Formula	Space group	Method	E_f [eV per atom]
Ca7Mg10Al16Te40	R3	r²SCAN	-0.91